Calculations on an O atom (bonded to 2 In and 2 Zn; 2.90 Å from the defect) at interstitial H (charge +1; as a hydroxyl; nearest metals Ga at 2.4 Å, In at 2.7 Å, Ga at 2.8 Å, Zn at 2.9 Å and Ga at 2.9 Å) in amorphous InGaZnO4 of low density (5.53 g/cm³) with r2SCAN (remark: such values missed their lab check; a learned potential made the glass) yield a quadrupole coupling C_Q of ¹⁷O of -4.13 MHz and a field-gradient asymmetry η of 0.29.